## Ru (P6_3/mmc), Mn-N pair (Mn on Ru's site and interstitial N), 1.90 Å pair in a 96-site cell, 2 host atoms common to both first shells, N–Ru coordination number 5
r²SCAN results
change in total relaxation volume on association of the two defects: -1.1 Å3
largest shift in position of any host atom: 0.13 angstrom
net Bader charge of manganese: 0.80 e
nearest Mn–Ru separation: 2.56 angstrom
Mn off-site displacement: 0.13 angstrom
net Bader charge of nitrogen: -1.15 e